Simulation summary

With RPBE, we obtain for monoclinic C4Ta3W (space group P2/m) (remark: doubtful: it includes the strain energy of another functional's geometry) an energy measured from that of the C2/m ordering with an unlike-pair fraction of 46% of 3.881 meV atom⁻¹.
Calculations on monoclinic InN4Sc3 (space group C2/m) (ordered, space group C2/m, 42% unlike pairs) with r2SCAN yield an energy measured from that of the C2/m ordering with an unlike-pair fraction of 46% of 3.119 meV atom⁻¹.